Simulation summary

Q: What does DFT-PBEsol give for bismuth lead tin oxide (Bi2PbSnO6) [R-3]?
A: The V/N is 16.2 Å^3/atom.

Task: estimate the GFN1-xTB (tight binding) result for GeSi5 [I-4m2] (pressure: 2 GPa).
Answer: V/N 21.8 Å^3/atom